Simulation summary

We ran PBE0-D3(BJ)//ωB97X-D3(BJ) on the gas-phase ion-pair formation e⁻ + HfCl3(OMe) → HfCl3⁻ + OCH3⁺ (rearranged) + e⁻ (remark: not checked against measurements) and found that its thermodynamic threshold (T = 0 K) is 11.35 eV. When the gas-phase dissociative ionization e⁻ + CF3CHFCHF2 → CHF2CHCF3 + F⁺ + 2 e⁻ (parent molecule: 1,1,1,2,3,3-hexafluoropropane) is calculated with B2GP-PLYP-D3(BJ)//ωB97X-D3(BJ) (remark: this method's mean absolute error is over its lab check's limit), the thermodynamic threshold (T = 0 K) is 21.95 eV.